Calculated properties

GaLuO3 (No. 8) / r2SCAN (remark: doubtful: it includes the strain energy of another functional's geometry) / E_form: -2.81 eV atom⁻¹
ordered HfS0.5Se1.5 (No. 12) / PBE+D3(BJ) / E_form: -1.42 eV atom⁻¹
Ga3As2Sb (No. 9) / MACE-MPA-0+D3(BJ) (machine-learned potential) / E_form: -0.23 eV atom⁻¹
In4S3Te3 (Cm) / PBE+D3(BJ) / E_form: -0.42 eV atom⁻¹
WSSe (Cm) / rev-vdW-DF2 / E_form: -0.76 eV atom⁻¹
ScGaO3 (No. 161) / LDA (remark: doubtful: it includes the strain energy of another functional's geometry) / E_form: -3.01 eV atom⁻¹
NbMoS2Se2 (No. 6) / PBE+D3(BJ) / E_form: -0.94 eV atom⁻¹
o-hafnium oxide (No. 29) / PBE / E_form: -3.46 eV atom⁻¹ [lab value: HfO2 (monoclinic, P21/c): formation enthalpy = -1113 kJ/mol, or -3.845 eV/atom (298 K)]
InAlGaN3 (No. 9) / SevenNet-0 (machine-learned potential) / E_form: -0.62 eV atom⁻¹
BaPbTi2O6 (No. 44) / r²SCAN+rVV10 / E_form: -3.05 eV atom⁻¹
nickel monophosphide (No. 61) / RPBE (remark: doubtful: it includes the strain energy of another functional's geometry) / E_form: -0.36 eV atom⁻¹
HfZr2N3 (No. 12) / rev-vdW-DF2 (remark: doubtful: it includes the strain energy of another functional's geometry) / E_form: -1.97 eV atom⁻¹